Simulation summary

According to PW91, TiGeO4 [#47] has an effective mass of electrons of 0.47 m_0.

At the DFT (PBE) level, Al3PAs2 [#119] (on the lattice of Ga3PAs2) (remark: doubtful) shows an effective mass of electrons of 0.34 m_0.

At the DFT-LDA level, calcite-type ZnCO3 shows an effective mass of electrons of 0.68 m_0.

According to GLLB-SC, MgCd2ZnSe4 [I-4] has an effective mass of electrons of 0.15 m_0.

At the WC level, AsAl2BN4 [#6] (+1.5% biaxial strain in the (001) plane) shows an effective mass of electrons of 0.94 m_0.

At the r2SCAN meta-GGA level, AlBN2 [#26] (+3% uniaxial strain along [100]) (remark: doubtful) shows an effective mass of electrons of 0.47 m_0.

At the DFT-LDA level, beta-GaAlO3 (+2.25% shear strain between [001] and [010]) shows an effective mass of electrons of 0.34 m_0.

According to DFT (PBE), BiSbAs2O10 [#2] has an effective mass of electrons of 0.66 m_0.

At the r2SCAN meta-GGA level, cubic PbTiO3 (remark: doubtful) shows an effective mass of electrons of 0.72 m_0.

According to r2SCAN meta-GGA, c-HfO2 has an effective mass of electrons of 0.85 m_0.

According to r2SCAN meta-GGA, Cd3ZnTe4 [#8] (+1.5% biaxial strain in the (001) plane) has an effective mass of electrons of 0.10 m_0.

At the LAK level, Cd7MgSe8 [#156] shows an effective mass of electrons of 0.14 m_0.

According to DFT (PBE), Sc3InAlN5 [#15] has an effective mass of electrons of 0.65 m_0.

At the DFT (PBE) level, vacancy-ordered double perovskite Cs2TeCl6 (-2.4% uniaxial strain along [110], other dimensions held) (remark: doubtful) shows an effective mass of electrons of 0.71 m_0.

According to GLLB-SC, 6H-SiC (-0.5% uniaxial strain along [11-20]) (remark: doubtful: the k-points may have missed a band edge, or a crossing of bands) has an effective mass of electrons of 0.59 m_0. In the lab, unstrained SiC (6H, P63mc) shows an electron mass of 0.61 m_e.

According to r2SCAN meta-GGA, Ta3NbN4O4 [#8] has an effective mass of electrons of 1.44 m_0.